gas-phase dissociative ionization e⁻ + Ir(EtCp)(C2H4)2 → Ir(EtCp)(C2H4)⁺ + C2H4 + 2 e⁻
functional: PBE0-D3(BJ)//ωB97X-D3(BJ)
remark: not checked against measurements
E$_{th}$ (thermochemical, 0 K): 8.79 eV

p(2×2) asymmetric-dimer phase of bare Si(100), band of the antisymmetric deformation of CH3 bonded to N (4 modes per cell) at the reacting site after the step SiMe3(NMe2) → SiMe3* + NMe2*, simulation cell of 1.2 nm²
functional: r2SCAN+rVV10
remark: the product may have lower forms
mean harmonic wavenumber weighted by IR intensity: 1472 cm⁻¹
ω$_{harm}$ (D in place of H): 1060 cm⁻¹

gas-phase DEA channel Fe(CO)$_{2}$(NO)$_{2}$ + e⁻ → Fe(CO)(NO)$_{2}$⁻ + CO
functional: PBE0-D3(BJ)//ωB97X-D3(BJ)
remark: not checked against measurements
E$_{th}$ (thermochemical, 0 K): -0.38 eV

isolated neutral Ni–W atom pair, collision treated classically, repulsive wall only, lowest state found, as a function of relative translational energy
functional: scalar-relativistic PBE0
remark: not checked against measurements
σ$_{m}$ at 100 eV: 3.99 Å²
σ$_{m}$ at 300 eV: 2.64 Å²
σ$_{m}$ at 1000 eV: 1.56 Å²
σ$_{m}$ at 3000 eV: 0.880 Å²

Th2S3-type Ti$_{2}$O$_{3}$
functional: rev-vdW-DF2
remark: not checked against measurements
heat of formation at 298 K from solid titanium and O$_{2}$ gas at 1 bar, with harmonic phonons: -3.077 eV per atom

nitrogen at the coincidence-lattice interface between the (110) face of Mo and the (0001) face of Ru, area per solute 1.05 nm², surface cell ratio 15:16, relative rotation 24.7°, residual Ru strain 3% / 0.9%
functional: r²SCAN
remark: not checked against measurements; an idealized interface, with no sites tried inside the Ru
free-surface segregation energy from an interstitial site in bulk Mo (negative if bound) (solute on the Ru fracture surface): -2.05 eV

RuAl in Pm-3m, in tension along [100], other stresses relaxed
functional: r²SCAN
lateral strain in the [010] direction at 15% elongation: -4.0 %
lateral strain in the [010] direction at 16.4% elongation: -4.4 %
lateral strain in the [010] direction at 17.5% elongation: -4.7 %
lateral strain in the [010] direction at 18.1% elongation: -5.0 %
lateral strain in the [010] direction at 18.8% elongation: -5.2 %
lateral strain in the [010] direction at 20% elongation: -5.8 %

otherwise clean silicon(001)-2×1 with one germanium atom in the nearest like top site not bonded to the site, reaction H* + H* → H2(g) (recombinative desorption) at neighbouring atoms of two dimers in one row (Si-H and Si-H), surface supercell of 2.36 nm²
functional: HSE06-D3(BJ)//r2SCAN+rVV10
remark: r2SCAN+rVV10 missed its lab check on barriers; a bare dimer is flat rather than buckled in some state
energy barrier: 2.22 eV
E$_{b}$,rev referenced to the adsorbed products: 0.14 eV

gaseous AlC6H16N, the monomer of Al2(NiPr2)2H4, from the crystal with space group C2/c, 2 formula units per primitive cell
functional: rev-vdW-DF2
electric dipole moment: 1.41 D
lowest harmonic frequency ω$_{min}$: 45 cm⁻¹

non-crystalline Na$_{2}$Si$_{2}$O$_{5}$, reaction Si-O + H2O → Si-OH + H-O of one molecule with one Si-O bond, at one 1.57 Å bond picked for a low transition state, with the attacked Si bonded to 4 O, and the leaving O to 1 Si and 3 Na at angles of 119°, 119° and 120° to the bond, with the molecule beside it, before it reacts
functional: r2SCAN+rVV10
remark: a learned potential made the glass; other bonds change too
d(Si–O) between the attacked and leaving atoms: 1.56 Å
distance from the molecule-derived O to the attacked Si site: 3.42 Å
interatomic distance between the reacting molecule's O and the migrating H: 0.97 Å
O(leaving)–H(transferred) distance: 3.17 Å

indium gallium oxide (amorphous, 1 In per 5 Ga), Ga atom (with a share of the trapped electrons; neighbours O at 1.88, 1.94, 1.95 and 1.99 Å; nearest metal Ga at 2.81 Å; 2.07 Å from the defect) at an O vacancy holding one H (charge -1; as H on metal; the missing O was bonded to 1 In and 3 Ga; nearest metals Ga at 1.5 Å, Ga at 2.1 Å, Ga at 2.1 Å, In at 2.3 Å and In at 3.5 Å)
functional: r²SCAN
remark: a learned potential made the glass; metals trap two of the electrons, and in HSE06 such forms are almost never as stable as charge +1
change in s-orbital occupation in the atomic sphere relative to the same atom in the defect-free structure: 0.05

the gas-phase dissociative ionization e⁻ + VOBr2 → VOBr⁺ + Br + 2 e⁻
functional: PBE0-D3(BJ)//ωB97X-D3(BJ)
remark: not checked against measurements
E$_{th}$ (thermochemical, 0 K): 12.08 eV

hydrolysis of the Ge–Ge bond in the SiGe cluster model GeH(GeH$_{3}$)(SiH$_{3}$)-GeH$_{3}$ in aqueous solution, direct mechanism in pure water, no adduct, 3 extra explicit H2O
functional: ωB97M-V/SMD//B3LYP-D4
remark: this method missed its lab check; the change with temperature is unreliable; a lower path may exist; ωB97M-V's barriers for Ge and SiGe are far above those from measured etch rates
overall free-energy barrier ΔG‡ (80 °C, largest climb from the reactants or any earlier minimum): 181.6 kJ/mol
base-10 logarithm of the per-bond Eyring rate (s⁻¹) in neat water at 80 °C: -14.0
overall free-energy barrier ΔG‡ (160 °C, largest climb from the reactants or any earlier minimum): 191.8 kJ/mol
base-10 logarithm of the per-bond Eyring rate (s⁻¹) in neat water at 160 °C: -10.2

5-layer stack of WSe2 in AbA CaC AbA BcB CbC stacking, stacking notation starts at the bottom, capitals mark anions
functional: rev-vdW-DF2
remark: not checked against measurements
cell parameter a (kept at the isolated-layer value): 3.299 Å
interlayer adhesion energy per interface: 22.63 meV/Å^2
Δφ (electrostatic potential in vacuum, above minus below): -53.4 mV
out-of-plane 2D polarization (positive upward): -0.473 pC/m

Ga1 N1, nitrogen vacancy defect next to a lithium substitutional on gallium (Vac$_\text{N}$–Li$_\text{Ga}$), total magnetic moment 1 μB for q = 0 and 0 μB for q = -1, metastable configuration at q = -1
functional: HSE06
remark: one charge is never the lowest (negative U)
(-/0) CTL above the VBM: 1.23 eV
(-/0) CTL below the CBM: 1.98 eV

SiO$_{2}$ on Si$_{0.75}$Ge$_{0.25}$(001) coherently strained to Si, Si dangling bond (backed by two Si and one Ge, a centre of the Pb family) near the interface, 0.9 Å into the Si0.75Ge0.25 from interface 1, total charge 0, reaction: Si• + H2O → Si-OH + H
functional: r2SCAN + transition-state theory with a kT/h prefactor
remark: one path at one site in one model; the released atom ends up bonded, not free; not checked against measurements
order of magnitude, log10(k/s⁻¹), of the forward rate with zero-point vibrational energy correction at 125 °C: 2.9
order of magnitude, log10(k/s⁻¹), of the forward rate with zero-point vibrational energy correction at 400 °C: 7.2

gaseous InMeF(dmp)⁻, doublet, rearranged, anion of: (3-dimethylaminopropyl)fluoro(methyl)indium
functional: ωB97X-D3(BJ)
remark: the ion is at best metastable
Hirshfeld charge on In: 0.15 e
Hirshfeld charge on F: -0.44 e
Hirshfeld spin population on the In atom: 0.71
Hirshfeld spin population on the F atom: 0.03

Ru at the Σ5 (310)[001] symmetric tilt grain boundary in fcc Cu, substituting for Cu, 2.47 solute atoms per nm²
functional: r²SCAN
remark: the functionals differ on the solute's moment
magnetic moment at the Ru solute site: 1.22 Bohr magnetons

one Cu atom on free-standing monolayer 1H-TaS2 with one Ta vacancy
functional: rev-vdW-DF2
remark: not checked against measurements; leaving the opening costs more
out-of-plane migration barrier through the layer, starting at the deepest site: 0.73 eV

isolated neutral Li–Ir atom pair, collision treated classically, repulsive wall only, lowest state found, as a function of relative translational energy
functional: scalar-relativistic r2SCAN
remark: not checked against measurements
σ$_{m}$ at 100 eV: 2.05 Å²
σ$_{m}$ at 300 eV: 1.14 Å²
σ$_{m}$ at 1000 eV: 0.526 Å²
σ$_{m}$ at 3000 eV: 0.224 Å²

isolated neutral Tc–Pd atom pair, lowest state found, head-on (180° c.m. scattering), c.m. energies
functional: scalar-relativistic Hartree-Fock
remark: not checked against measurements
apsis of the collision at 1 eV: 2.097 Å
apsis of the collision at 3 eV: 1.943 Å
apsis of the collision at 10 eV: 1.697 Å
apsis of the collision at 30 eV: 1.418 Å
apsis of the collision at 100 eV: 1.143 Å
apsis of the collision at 300 eV: 0.916 Å

isolated neutral Li–Cr atom pair, lowest state found, head-on (180° c.m. scattering), c.m. energies
functional: scalar-relativistic PBE0
remark: not checked against measurements
apsis of the collision at 1000 eV: 0.2572 Å
apsis of the collision at 3000 eV: 0.1443 Å

indium zinc oxide (amorphous, 1 In per 3 Zn), O atom (neighbours Zn at 2.06 Å (which has 3 O), Zn at 2.08 Å (4 O), Zn at 2.09 Å (5 O), In at 2.14 Å (5 O); 2.6 Å from the defect) at an O vacancy holding one H (charge +1; as H on metal; the missing O was bonded to 1 In and 3 Zn; nearest metals Zn at 2.0 Å, Zn at 2.0 Å, In at 2.4 Å, Zn at 2.4 Å and Zn at 3.2 Å)
functional: r²SCAN
remark: not checked against measurements; a learned potential made the glass; without the cell's charged background, about 0.2 eV higher per unit of positive charge; with the core hole its sign may differ
ΔE$_{B}$(O 1s, initial state) with respect to the pristine-film O average: -0.24 eV
initial-state O 1s core-level shift (CLS) from the same atom's binding energy in the pristine structure: 0.29 eV

(10$\bar{1}$0)-oriented β-Si$_{3}$N$_{4}$ covered by NH$_{2}$ and NH species at respective areal densities of 4.5 and 4.5 per nm², etch step (*N)3Si(NH2) + H2O(g) → (*N)3Si(OH) + NH3(g) (H2O replacing NH2), in-plane cell area of 1.32 nm²
functional: rev-vdW-DF2//r2SCAN+rVV10
remark: not checked against measurements
E$_{ads}$ = E(surface + reactant) − E(surface) − E(reactant): -0.56 eV
relative energy of the separated products (separated reactants = 0): -0.61 eV
reaction energy E$_{rxn}$ (separated reactants to separated products, best of the sites sampled): -0.74 eV
reaction energy ΔE$_{r}$ (free reactants to adsorbed products, desorption excluded): -1.01 eV
desorption energy of the gas-phase product: 0.40 eV